Calculated properties

- reaction Ir(hfac)(CO)2* → Ir(CO)2* + hfac* on Ir(211) precovered with 7.7 NH per nm², 1.82 nm² cell, hfac: hexafluoroacetylacetonate: r2SCAN+rVV10//rev-vdW-DF2 (remark: the same calculation in rev-vdW-DF2 missed its lab check on clean surfaces' barriers; the barrier may be far too high, as the path may not begin at the reactant's lowest pose; DFT didn't follow the whole path) E$_{TS}$ − E(gas-phase reactant) -1.27 eV
- titanium dioxide (#141), anatase structure, uniaxial tension along [100], all other stress components relaxed: r2SCAN transverse strain ε_[010] under an applied tensile strain of 1% -0.2 %, transverse strain ε_[010] under an applied tensile strain of 2.5% -0.5 %
- amorphous Ga-Zn-O with Ga:Zn = 5:1, O atom (bonded to 3 Ga and 1 Zn at 1.87 to 2.18 Å), sample 5, generated by quenching, no defect introduced: HSE06 on r2SCAN geometries (remark: such values missed their lab check; a learned potential made the glass) C_Q (e²qQ/h) of ¹⁷O -2.98 MHz
- Al3 Ru2 (#139), V_Ru–P complex, 4 Ru and 5 Al around P, with one Al hop giving V_Al + Al_Ru: r2SCAN lowest of the three local vibrational mode energies of P (host atoms fixed) 40 meV, ħω_2 of P in the frozen host (ω$_{1}$ ≤ ω$_{2}$ ≤ ω$_{3}$) 40 meV, vibrational quantum hν of P in a rigid host (stiffest of three modes) 41 meV
- In$_{2}$O$_{3}$ in the amorphous phase, metal with a share of the trapped electrons at an O vacancy holding one H (charge -1; with two electrons trapped on metals): LAK ΔSCF on r2SCAN geometries (remark: not checked against measurements; a learned potential made the glass; without the cell's charged background, about 0.2 eV higher per unit of positive charge; most sites may ionize in a larger cell; some sites aren't minima in HSE06; some sites include a lasting rearrangement of the glass; most sites are probably less stable than at charge +1) avg. ΔBE(In 3d) (17 In sites, vs. mean In BE of the defect-free film) -0.34 eV, lower end of the range of In 3d binding-energy shifts ΔE$_{b}$ at 17 In sites (zero at the In mean of the film without defects) -0.81 eV, In 3d BE shift vs. the defect-free film's In mean (highest of 17 sites occupied by In) 0.11 eV, mean In 3d binding energy of the 3 sites bound to 3 O minus that of all In atoms in the defect-free film -0.41 eV, mean In 3d binding energy of the 8 sites bound to 4 O minus that of all In atoms in the defect-free film -0.38 eV, mean In 3d binding energy of the 5 sites bound to 5 O minus that of all In atoms in the defect-free film -0.24 eV
- amorphous In-Ga-Zn oxide (In:Ga:Zn = 2:1:1), In atom (neighbours O at 2.08, 2.10, 2.12 and 2.14 Å; nearest metal Ga at 2.99 Å; 1.84 Å from the defect) at an O vacancy with one H 3.4 Å away (charge 0; as H on metal; the missing O was bonded to 3 In and 1 Zn; the metals nearest to the vacant site are Ga at 1.7 Å, In at 1.8 Å, In at 2.3 Å, Zn at 2.9 Å and In at 3.6 Å): r2SCAN (remark: not checked against measurements; a learned potential made the glass; this method's Ga and In couplings were 30 to 70% too small in two measured radicals; the isotropic part lacks core polarization; this form is never the stable one in HSE06) ¹¹⁵In isotropic hyperfine coupling constant 529 MHz, smallest-magnitude principal value of the ¹¹⁵In hyperfine tensor 504 MHz, ¹¹⁵In HFCC (intermediate-magnitude principal component) 506 MHz, principal value of A(¹¹⁵In) with the largest magnitude 577 MHz
- solid Zr(C12H28N2Si2)2 (C12H28N2Si2 has SMILES C[Si](C)(C)[N-]C1CCCCC1[N-][Si](C)(C)C), molecular crystal, P31, Z = 3 (primitive cell): rev-vdW-DF2 mass density 1.192 g/cm³, lattice constant a 10.252 Å, lattice constant c 27.753 Å
- second transition state in the aqueous cleavage of the Si-Si bond of Si(OH)3-Si(GeH3)3 (a cluster model of SiGe) by water, 3 further explicit waters, in pure water, direct path with no adduct; at this point: H transfer: ωB97M-V/SMD//B3LYP-D4 charge of the central Si in Knizia's intrinsic atomic orbital scheme 1.97 e, leaving Si atom charge (IAO) -0.25 e
- silicon-rich hydrogenated amorphous silicon nitride (SiN:H) with 13% H (modelled as Si52N56H16), one Ar atom: transition-state theory on r2SCAN+rVV10 (remark: not checked against measurements; the glass is a bond-switching model; uncertain by an order of magnitude or more; a real film may be far more permeable) median log10 gas permeability over 5 cells (mol·m⁻¹·s⁻¹·Pa⁻¹, dilute limit, 25 °C) -106.1, median log10 gas permeability over 5 cells (mol·m⁻¹·s⁻¹·Pa⁻¹, dilute limit, 200 °C) -72.2, median log10 gas permeability over 5 cells (mol·m⁻¹·s⁻¹·Pa⁻¹, dilute limit, 400 °C) -55.0
- silicon, (V$_\text{Si}$–Bi$_\text{Si}$) defect complex, charge +1, spin 1, about Cs symmetry, nucleus: Si with 4 Si at 2.35 to 2.36 Å, 5.89 Å from the atom with the most spin, mean of 2 alike: PBEsol on HSE06 geometries (remark: the ground state is unsure; not a gapped ground state in this method; the isotropic part lacks core polarization) ²⁹Si a$_{iso}$ -5.25 MHz, ²⁹Si anisotropic hyperfine parameter b (with A∥ = a + 2b) -0.85 MHz
- sapphire (alumina), C$_\text{Al}$, -1 charge state, 1 × 10²⁰ defects per cm³, excluding phonon scattering by free carriers: HSE06 (partly with r2SCAN force constants) + T-matrix and Boltzmann transport (remark: the same calculation in r2SCAN missed its lab check on dopants that give free carriers; the defect's scattering is probably a little low) mean phonon relaxation rate due to defect scattering at 2 THz 1.0 ns⁻¹, mean phonon relaxation rate due to defect scattering at 3 THz 5.6 ns⁻¹, mean phonon relaxation rate due to defect scattering at 4 THz 22 ns⁻¹, mean phonon relaxation rate due to defect scattering at 6 THz 200 ns⁻¹, mean phonon relaxation rate due to defect scattering at 8 THz 170 ns⁻¹, mean phonon relaxation rate due to defect scattering at 12 THz 200 ns⁻¹
- amorphous In-Ga-Zn-O (In:Ga:Zn = 1:3:2), O atom (neighbours Ga at 1.85 Å (which has 4 O), Zn at 1.88 Å (4 O), Ga at 1.92 Å (4 O)), pristine, quenched model 8, 1 eV broadening, energies calibrated against the measured ZnO peak: r2SCAN with half a core hole (remark: not checked against measurements; a learned potential made the glass) O K-edge absorption cross section at the 1st of 3 peaks 1.24 Mb, X-ray absorption cross-section σ at the 2nd of 3 O K-edge peaks 1.12 Mb, O K-edge absorption cross section at the 3rd of 3 peaks 0.46 Mb